Compound, Space group, Case, Theory, Remark, Formation energy [eV]
GeSi3, P3m1, "neutral Si vacancy (next to 3 Ge and 1 Si), 36-atom cell, Ge-rich", GGA-PBE, -, 2.39
TaNb2C3 (tantalum niobium carbide), P-3m1, "V_C^× center (next to 3 Nb and 3 Ta), pure-element reservoirs, 24-atom supercell", GGA-PBE, -, 0.53
Li5Cl4Br, I4/mmm, "V_Li^× center (next to 6 Cl), pure-element reservoirs, 50-atom supercell", GGA-PBEsol, -, 4.68
Rh2O3(II)-type Al2O3, -, "Li_i^× center, O-rich limit, 40-atom supercell", PBE+D3, doubtful: it includes the strain energy of another functional's geometry, 5.03
Al8C3Si3, P1, "Si_i^× center, pure-element reservoirs, 28-atom supercell", rev-vdW-DF2, doubtful: it includes the strain energy of another functional's geometry, 0.81
Na3AgIn2, Fd-3m, "neutral Na-on-In antisite, 24-atom cell, from the pure elements", SevenNet-0 (machine-learned potential), -, 0.51
chalcopyrite AgGaS2, I-42d, "neutral S vacancy, 32-atom cell, from the pure elements", GGA-PBE, doubtful: it includes the strain energy of another functional's geometry, 1.76
CaMg4O5 (calcium magnesium oxide), R-3m, "Ca_Mg^× center (site 2 of 2), pure-element reservoirs, 40-atom supercell", PBE+D3, doubtful: it includes the strain energy of another functional's geometry, 0.27
S, P3121, "O_i^× center, pure-element reservoirs, 24-atom supercell", PBE+D3(BJ), doubtful: it includes the strain energy of another functional's geometry, -0.86
TaMo3S6Se2, Imm2, "V_Se^× center, pure-element reservoirs, 24-atom supercell", optB88-vdW, doubtful: it includes the strain energy of another functional's geometry, 2.48
InGaAl2O6 (indium gallium aluminum oxide), R3, "H_i^× center, pure-element reservoirs, 40-atom supercell", GGA-PBEsol, doubtful: it includes the strain energy of another functional's geometry, 2.11
CaMg2As2 (calcium magnesium arsenide), P-3m1, "V_As^× center, pure-element reservoirs, 30-atom supercell", PET-OMat-S (machine-learned potential), -, 3.14
PtNiSi2 (platinum nickel silicide), P4mm, "V_Si^× center (next to 4 Ni, 2 Pt and 4 Si), pure-element reservoirs, 32-atom supercell", GGA-PBEsol, -, 1.01
InGaN2 (indium gallium nitride), P3m1, "V_In^× center (site 2 of 2), pure-element reservoirs, 32-atom supercell", GGA-PBEsol, -, 5.99
PbSb2O6-type SrSb2O6, P-31m, "V_Sb^× center, pure-element reservoirs, 27-atom supercell", r²SCAN, -, 13.31
Ge2SnSiO8, Immm, "V_Ge^× center, pure-element reservoirs, 36-atom supercell", MACE-MPA-0 (machine-learned potential), -, 10.30
tetragonal SrTiO3, I4/mcm, "V_Sr^× center, pure-element reservoirs, 30-atom supercell", GGA-PBE, -, 8.42
intermetallic Be12Ta, C2/m, "V_Be^× center (12-fold site), Be-rich limit, 26-atom supercell", PET-OMat-S (machine-learned potential), -, 1.59
Ba2ZrTiO6, P4mm, "neutral Ti vacancy, 40-atom cell, from the pure elements", DFT-LDA, -, 16.58
intermetallic YAu4Ag, F-43m, "Y_Au^× center, pure-element reservoirs, 24-atom supercell", LAK, doubtful: it includes the strain energy of another functional's geometry, -0.16
InGaS3 (indium gallium sulfide), R3c, "S_i^× center, pure-element reservoirs, 30-atom supercell", GGA-PBEsol, doubtful: it includes the strain energy of another functional's geometry, 0.56
CdHgTe2 (cadmium mercury telluride), R3m, "Cd_Hg^× center, pure-element reservoirs, 28-atom supercell", WC, doubtful: it includes the strain energy of another functional's geometry, -0.30
CsRbH2 (cesium rubidium hydride), R-3m, "Rb_Cs^× center, pure-element reservoirs, 28-atom supercell", DFT-LDA, -, 0.12
Sn2GeSeTe2, P3m1, "Se_i^× center, pure-element reservoirs, 24-atom supercell", GGA-PBEsol, -, 1.70